We ran HSE06 (partly with r²SCAN force constants) + T-matrix on a Ta interstitial (Ta_i) in wurtzite AlN (q = +5) (remark: not checked against measurements; the defect's scattering is probably a little low; a charged defect's resonance can depend on the cell's size) and found that its ν_res, lowest resonant scattering frequency of phonons, sharp or broad, from phase shifts is 2.7 THz.
We ran PBEsol (partly with r²SCAN force constants) + T-matrix on an In substitutional on Al (InAl) in alpha-Al2O3 (No. 167) (charge state -2, In relaxed off-center) (remark: not checked against measurements; the defect's scattering is probably a little low; a charged defect's resonance can depend on the cell's size) and found that its ν_res, lowest resonant scattering frequency of phonons, sharp or broad, from phase shifts is 3.1 THz.
We ran r²SCAN + T-matrix on In on Ga's site in β-Ga2O3 (C2/m) (octahedral Ga site, neutral) (remark: not checked against measurements) and found that its ν_res, lowest resonant scattering frequency of phonons, sharp or broad, from phase shifts is 3.2 THz.
We ran PBEsol (partly with r²SCAN force constants) + T-matrix on a P substitutional on Ga (PGa) in zincblende GaAs (q = +2) (remark: not checked against measurements; the defect's scattering is probably a little low; a charged defect's resonance can depend on the cell's size) and found that its ν_res, lowest resonant scattering frequency of phonons, sharp or broad, from phase shifts is 3.2 THz.